Within r2SCAN + SOC, Al5Fe10Ga (space group I422) is found to have a magneto-crystalline anisotropy energy density K_MCA of 0.22 MJ/m³, a magnetocrystalline anisotropy energy of 0.028 meV per magnetic atom, a μ₀H_K of 0.40 T, a dimensionless magnetic hardness (κ) of 0.38 and a theoretical maximum energy product of 315 kJ/m³. Within r2SCAN + SOC, Ni4FeS4 (space group I-42m) is found to have a magneto-crystalline anisotropy energy density K_MCA of -0.31 MJ/m³ and a magnetocrystalline anisotropy energy of -0.087 meV per magnetic atom. Ga2Ni5Pd (space group Pbam) was studied in r2SCAN + SOC, where its magneto-crystalline anisotropy energy density K_MCA equals 0.014 MJ/m³ and its magnetocrystalline anisotropy energy equals 0.0016 meV per magnetic atom. Within r2SCAN + SOC, Fe3Ni12Rh (space group P4/mmm) is found to have a magneto-crystalline anisotropy energy density K_MCA of -1.47 MJ/m³ and a magnetocrystalline anisotropy energy of -0.11 meV per magnetic atom. Within r2SCAN + SOC, Ni7Rh2Pd (space group P-1) is found to have a magneto-crystalline anisotropy energy density K_MCA of 0.41 MJ/m³, a magnetocrystalline anisotropy energy of 0.034 meV per magnetic atom, a μ₀H_K of 1.4 T, a dimensionless magnetic hardness (κ) of 0.95 and a theoretical maximum energy product of 113 kJ/m³. AuMn3Pd2 (space group P4/mmm) was studied in r2SCAN + SOC, where its magneto-crystalline anisotropy energy density K_MCA equals -0.41 MJ/m³ and its magnetocrystalline anisotropy energy equals -0.078 meV per magnetic atom. ScCoGa (space group P-62m) was studied in r2SCAN + SOC, where its magneto-crystalline anisotropy energy density K_MCA equals 0.40 MJ/m³ and its magnetocrystalline anisotropy energy equals 0.11 meV per magnetic atom. Within r2SCAN + SOC, GeMn (space group P6/mmm) is found to have a magneto-crystalline anisotropy energy density K_MCA of 0.49 MJ/m³, a magnetocrystalline anisotropy energy of 0.092 meV per magnetic atom, a μ₀H_K of 1.4 T, a dimensionless magnetic hardness (κ) of 0.92 and a theoretical maximum energy product of 144 kJ/m³. Gd2Hf2O7 (space group C2/m) was studied in r2SCAN + SOC, where its magneto-crystalline anisotropy energy density K_MCA equals 0.088 MJ/m³ and its magnetocrystalline anisotropy energy equals 0.050 meV per magnetic atom.